DFT results

formula; space group; system; method; remark; result
BiRhS; P213; Se on S's site, in the growth that favours it most; r2SCAN with HSE06 band edges; -; formation energy E_f of the defect with charge 0 for a Fermi level at the top of the valence band 0.10 eV
cubic perovskite ZrBaO3; -; fluorine replacing oxygen (F_O), in the growth that favours it most; r2SCAN with HSE06 band edges; further charges may be stable; "formation energy E_f of the defect with charge +1 for a Fermi level at the top of the valence band -3.71 eV; formation energy E_f of the defect with charge 0 for a Fermi level at the top of the valence band 0.97 eV"